{"compound": "Ga at the Cu(111)/TaN(0001) coincidence interface with N-terminated WC-type TaN", "system": "areal solute density 1/0.66 nm⁻², commensurate 4:3 surface cells, θ = 30°, ε(TaN) = -0.6%, -0.6%", "method": "RPBE", "remark": "the same calculation in r2SCAN missed its lab check; an idealized interface, with no sites tried inside the TaN; the fracture surfaces are metastable", "ΔW_sep per solute atom (Rice-Wang), solute on the Cu fracture surface, negative for embrittlement [eV]": -0.29}
{"compound": "W impurity at a coherent Ir(111)–Ru(0001) interface", "system": "areal solute density 1/0.77 nm⁻², commensurate 1:1 surface cells, θ = 0°, ε(Ru) = 0.5%, 0.5%", "method": "RPBE", "remark": "the same calculation in r2SCAN missed its lab check; an idealized interface, with no sites tried inside the Ru; the conductor would break within itself first", "ΔW_sep per solute atom (Rice-Wang), solute on the Ir fracture surface, negative for embrittlement [eV]": -0.47}